HSE06-D3(BJ)//r2SCAN+rVV10 with a ωB97M-V cluster correction gives the etch step (*Si)GeH3 + H2O(g) → *SiH + GeH3(OH)(g) (H2O breaking the last Ge-Si back bond) on H/Si(111) at a coverage of one H on every top-layer Si atom (1.15 nm² slab model) (remark: r2SCAN+rVV10 missed its lab check on barriers) an activation barrier (from the adsorbed state) of 1.92 eV, a transition-state energy (relative to the separated reactants) of 1.81 eV, a reverse barrier (from the adsorbed products) of 1.63 eV and an overall barrier (largest rise from any state to a later one, desorption included) of 1.92 eV. ωB97M-V//r2SCAN+rVV10 with a CCSD(T) cluster correction predicts that the etch step (*NH)3SiF + H2O(g) → (*NH)2SiF(OH) + *NH2 (H2O breaking the Si-N back bond; NH in place of three of the site's O neighbours) on α-cristobalite SiO2(101) with 4.9 single silanols per nm² (1.63 nm² cell) (remark: r2SCAN+rVV10 missed its lab check on barriers) has an activation barrier (from the adsorbed state) of 1.66 eV, a transition-state energy (relative to the separated reactants) of 1.00 eV and a reverse barrier of 1.01 eV.